Computed values

rhombohedral ordered In0.5Ga0.5Se (space group R3m, rhombohedral) | PBE0@PBE (remark: doubtful: the step to a band edge, which was taken from another method's bands, may not hold here) | calculated Eg: 1.2 eV
orthorhombic ordered In0.4Al0.6P (space group Imm2, orthorhombic), ε_biax = +2% in the (100) plane | PBE | calculated Eg: 1.2 eV
monoclinic Y2HfZrO7 (space group Cm, monoclinic), lattice fixed to that of Y2HfGeO7 | PBEsol | calculated Eg: 4.2 eV
rhombohedral Y3GaN4 (space group R-3m, rhombohedral) | HSE06 | calculated Eg: 1.7 eV